Calculated properties

formula  symmetry  system  functional  remark  relaxation volume ΔV_rel of the 0 charge state [Å³]  minimum dE_f/dε over defect orientations for biaxial tensile strain in the (001) plane, charge state 0 [meV/%]  biaxial strain coefficient of the defect formation energy ((001) plane, tensile positive), highest value over all orientations, charge state 0 [meV/%]  rate of change of the formation energy with uniaxial-stress tensile strain along [110], q = 0, lowest value over orientations [meV/%]  dE_f/dε for uniaxial stress ∥ [110] (ε > 0 in tension, q = 0, max. over orientations) [meV/%]
MgO  Fm-3m  Al on Mg's site next to N on O's site, in its lowest form at each charge  DD-r2SCAN  not checked against measurements  -0.9  7  17  3  8